Simulation summary

With transition-state theory on optB88-vdW//r²SCAN+rVV10, we obtain for the reaction Hhfac → hfac* + H* (by O-H scission; Hhfac = hexafluoroacetylacetone (enol)) on bare Ru(0001) surface (1.01 nm² periodic slab, gas held at 10 Pa) (remark: r2SCAN+rVV10 missed its lab check on sticking probabilities; with estimated vibrations) a log10(k/s⁻¹) from the adsorbed state at 250 °C of 7.0.